At the rev-vdW-DF2//r2SCAN+rVV10 level, HfCl4 adsorbed on a full inhibitor layer of aniline (bound by aniline → C6H6N* + ½ H2; 3.9 per nm²), less one molecule per cell, on Cu(100) (clean surface) (1.01 nm² supercell) (remark: not checked against measurements; the inhibitors move aside, over an unknown barrier) shows a ΔE$_{ads}$ for the molecularly adsorbed state (negative = stable) of -1.52 eV.

At the r2SCAN+rVV10 level, (1-ethyl-1,4-cyclohexadiene)(ethylbenzene)ruthenium adsorbed on a full inhibitor layer of butanethiol (bound by BuSH → C4H9S* + ½ H2; 5.6 per nm²), less one molecule per cell, on TiN (100), bare (1.78 nm² supercell) (remark: not checked against measurements; the reference layer relaxed to a lower form) shows a ΔE$_{ads}$ for the molecularly adsorbed state (negative = stable) of -0.63 eV.

At the ωB97M-V//r2SCAN+rVV10 level, HfCl4 adsorbed on a full inhibitor layer of butylamine (bound by BuNH2 → C4H11N*; 1.7 per nm²), less one molecule per cell, on a-Si$_3$N$_4$ with an areal density of 4.3 per nm² for NH$_2$ and 4.3 per nm² for NH (1.16 nm² supercell) (remark: not checked against measurements; one patch of a glass that a learned potential made; the slab has a lower form) shows a ΔE$_{ads}$ for the molecularly adsorbed state (negative = stable) of -2.92 eV.

At the HSE06-D3(BJ)//r2SCAN+rVV10 level, PH3 adsorbed on clean silicon (100) surface with p(2×2) ordering of buckled dimers (1.18 nm² supercell) (remark: not checked against measurements) shows a ΔE$_{ads}$ for the molecularly adsorbed state (negative = stable) of -1.42 eV.

At the optB88-vdW//r2SCAN+rVV10 level, (cyclopentadienyl)tris(dimethylamido)hafnium adsorbed on a full inhibitor layer of butanal (bound by butanal → C4H7O* + ½ H2; 4.0 per nm²) on W(110) (clean surface) (1.48 nm² supercell) (remark: not checked against measurements) shows a ΔE$_{ads}$ for the molecularly adsorbed state (negative = stable) of -0.85 eV.

According to r2SCAN+rVV10, trichloro(cyclopentadienyl)hafnium adsorbed on a full inhibitor layer of bis(dimethylamino)dimethylsilane (bound by SiMe2(NMe2)2 + H* → SiC4H12N* + C2H7N; 1.7 per nm²), less one molecule per cell, on amorphous HfO$_2$ with 6.7 OH/nm² (1.19 nm² supercell) (remark: not checked against measurements; includes a rearrangement of the surface; one patch of a glass that a learned potential made) has a ΔE$_{ads}$ for the molecularly adsorbed state (negative = stable) of -1.31 eV.

According to optB88-vdW//r2SCAN+rVV10, bis(ethylcyclopentadienyl)ruthenium adsorbed on a full inhibitor layer of butylphosphonic acid (bound by BuPO3H2 + OH* → PC4H10O3* + H2O; 5.4 per nm²), less one molecule per cell, on amorphous Al2O3 with 7.2 OH per nm² (1.11 nm² cell) (remark: not checked against measurements; one patch of a glass that a learned potential made; the reference layer relaxed to a lower form; the slab has a lower form) has a ΔE$_{ads}$ for the molecularly adsorbed state (negative = stable) of -1.13 eV.

According to optB88-vdW//r2SCAN+rVV10, MoCl5 adsorbed on a full inhibitor layer of butylamine (bound by BuNH2 → C4H10N* + ½ H2; 5.9 per nm²) on Mo(110) (clean surface) (1.54 nm² supercell) (remark: not checked against measurements; it binds more strongly between the inhibitors; the adsorbed precursor is ionized, so this holds only at about one per cell) has a ΔE$_{ads}$ for the molecularly adsorbed state (negative = stable) of -1.56 eV.

According to r2SCAN+rVV10, tricarbonyl(trimethylenemethane)ruthenium adsorbed on a full inhibitor layer of butanal (bound by butanal → C4H7O* + H*; 3.8 per nm²) on bare C54 TiSi$_2$(001) surface (1.57 nm² supercell) (remark: not checked against measurements; the inhibitors move aside, over an unknown barrier; the slab has a lower form) has a ΔE$_{ads}$ for the molecularly adsorbed state (negative = stable) of -0.66 eV.

According to optB88-vdW//r2SCAN+rVV10, bis(cyclopentadienyl)ruthenium adsorbed on a full inhibitor layer of trimethoxy(propyl)silane (bound by Si(nPr)(OMe)3 + H* → SiC5H13O2* + CH4O; 2.8 per nm²) on amorphous SiO$_2$ with 4.1 OH/nm² (1.45 nm² supercell) (remark: not checked against measurements; one patch of a glass that a learned potential made; the slab has a lower form) has a ΔE$_{ads}$ for the molecularly adsorbed state (negative = stable) of -0.70 eV.

According to r2SCAN+rVV10, acetic acid adsorbed on amorphous Ta2O5 with 4.7 OH per nm² (1.27 nm² cell) (remark: not checked against measurements; one patch of a glass that a learned potential made; the slab has a lower form) has a ΔE$_{ads}$ for the molecularly adsorbed state (negative = stable) of -1.56 eV.

At the r2SCAN+rVV10 level, Ge2H6 adsorbed on H-terminated Ge(100)-(2×1), one H per surface dimer atom (1.28 nm² supercell) (remark: not checked against measurements) shows a ΔE$_{ads}$ for the molecularly adsorbed state (negative = stable) of -0.38 eV.

According to rev-vdW-DF2//r2SCAN+rVV10, RuO4 adsorbed on a full inhibitor layer of thiophene (bound by thiophene → C4H4S*; 2.5 per nm²) on bare Ru(0001) (1.57 nm² cell) (remark: not checked against measurements) has a ΔE$_{ads}$ for the molecularly adsorbed state (negative = stable) of -2.57 eV.

At the r2SCAN+rVV10 level, tetrakis(dimethylamido)hafnium adsorbed on a full inhibitor layer of aniline (bound by aniline + OH* → C6H6N* + H2O; 2.7 per nm²) on a-MoO$_3$ surface (4.1 OH nm⁻²) representing the native oxide of molybdenum (1.46 nm² supercell) (remark: not checked against measurements; one patch of a glass that a learned potential made) shows a ΔE$_{ads}$ for the molecularly adsorbed state (negative = stable) of -1.92 eV.

According to rev-vdW-DF2//r2SCAN+rVV10, MoO2Cl2 adsorbed on a full inhibitor layer of bis(dimethylamino)dimethylsilane (bound by SiMe2(NMe2)2 → SiC6H17N2* + ½ H2; 1.2 per nm²), less one molecule per cell, on Pt(111) (clean surface) (1.67 nm² supercell) (remark: not checked against measurements) has a ΔE$_{ads}$ for the molecularly adsorbed state (negative = stable) of -1.09 eV.

According to HSE06-D3(BJ)//r2SCAN+rVV10, MoF6 adsorbed on amorphous Si2N2O with 1.7 NH2, 3.4 OH and 3.4 NH per nm² (1.18 nm² cell) (remark: not checked against measurements; includes a surface proton's move; one patch of a glass that a learned potential made; the slab has a lower form) has a ΔE$_{ads}$ for the molecularly adsorbed state (negative = stable) of -1.21 eV.

At the rev-vdW-DF2//r2SCAN+rVV10 level, bis(ethylcyclopentadienyl)ruthenium adsorbed on a full inhibitor layer of (dimethylamino)trimethylsilane (bound by SiMe3(NMe2) + H* → SiC3H9* + C2H7N; 2.7 per nm²) on amorphous WO$_3$, OH coverage 4.1 nm⁻² (native WOx model) (1.46 nm² supercell) (remark: not checked against measurements; one patch of a glass that a learned potential made) shows a ΔE$_{ads}$ for the molecularly adsorbed state (negative = stable) of -0.61 eV.